{"formula": "AuPd₃Sr₂As₄", "sg": "P4̄m2", "xc": "r²SCAN", "plasma frequency ωp [eV]": 3.90, "rms electron group velocity at EF [×10⁵ m/s]": 5.97, "ρλ [×10⁻¹⁶ Ω m²]": 20.5, "ħω_p,min [eV]": 2.77, "maximum plasma frequency [eV]": 4.35, "figure of merit ρλ along the optimal transport axis [×10⁻¹⁶ Ω m²]": 16.7}